Computed values

Mg2PbO4 [Fd-3m] | HSE | lowest optical phonon frequency at Γ (imaginary shown as negative): 109.3 1/cm
Heusler ScCu2In [Fm-3m], +2% biaxial strain in the (001) plane, other dimensions held | CHGNet 0.3.0 (machine-learned potential) | lowest optical phonon frequency at Γ (imaginary shown as negative): 29.53 1/cm
Na2LiInBr2Cl4 [P1], under uniaxial strain of +1.6% in the [100] direction | GGA-PBEsol | lowest optical phonon frequency at Γ (imaginary shown as negative): 51.07 1/cm | mean electronic dielectric constant ε∞: 2.891 | long-wavelength refractive index n∞ averaged over polarisation directions: 1.700
rhenium ditelluride [P63/mmc] | r2SCAN+rVV10 | lowest optical phonon frequency at Γ (imaginary shown as negative): 21.42 1/cm